Simulation summary

## decomposition of surface-bound SiHF3 to surface-bound SiHF2 and fluorine adatom on Ir(211)
rev-vdW-DF2 results
remark: this method missed its lab check; it probably has a faster way to split; DFT didn't follow the whole path
activation energy from the adsorbed reactant: 0.77 eV
E_TS − E(gas-phase reactant): 0.51 eV

## breakup of surface-bound SiI3OCH(CH3)2 into surface-bound SiI2OCH(CH3)2 and I fragments on (021)-oriented, Si-terminated C49 TiSi2 (crystal axes chosen so that a < c < b)
r2SCAN+rVV10//rev-vdW-DF2 results
remark: the same calculation in rev-vdW-DF2 missed its lab check
activation energy from the adsorbed reactant: 0.08 eV
E_TS − E(gas-phase reactant): -0.62 eV

## reaction AlH2(dmap)* → AlH2* + dmap* on Al-terminated θ-CuAl2(001), dmap: 1-dimethylamino-2-propoxide
rev-vdW-DF2 results
remark: this method missed its lab check; DFT didn't follow the whole path
activation energy from the adsorbed reactant: 1.29 eV
E_TS − E(gas-phase reactant): -0.97 eV

## scission of surface-bound CNH into surface-bound NH and a carbon adatom on Cu(111)
rev-vdW-DF2 results
remark: this method missed its lab check
activation energy from the adsorbed reactant: 2.65 eV

## the reaction CH3CH2OH* → CH3CH2O* + H* on Mo(110) precovered with 10.7 F per nm², 1.12 nm² cell
RPBE//rev-vdW-DF2 results
remark: the layer has a lower arrangement that the search missed; the barrier may be too high, as the path starts above the reactants' lowest state
activation energy from the adsorbed reactant: 0.96 eV
activation energy of the reverse reaction from the separately adsorbed products: 1.79 eV
TS energy shift, covered minus clean surface, gas-referenced: 0.35 eV

## dissociation of adsorbed SiHBr2 into SiBr2* and H* on Si-terminated TaSi2(10-12)
optB88-vdW//rev-vdW-DF2 results
remark: the same calculation in rev-vdW-DF2 missed its lab check
activation energy from the adsorbed reactant: 0.20 eV

## reaction Al(CH3)(Cp)* → Al(Cp)* + CH3* on Al-terminated Al3Ti(110)
optB88-vdW//rev-vdW-DF2 results
remark: the same calculation in rev-vdW-DF2 missed its lab check
activation energy from the adsorbed reactant: 0.11 eV

## splitting of surface-bound Si2H6 into 2 surface-bound SiH3 fragments on rhodium(111) with a pre-existing chlorine coverage of 6.0 atoms per nm², 1.01 nm² surface supercell
rev-vdW-DF2 results
remark: this method missed its lab check on clean surfaces' barriers; it may split as it lands; the path may rise further; only an estimate, as no saddle converged; further bonds break past the saddle
activation energy from the adsorbed reactant: 0.01 eV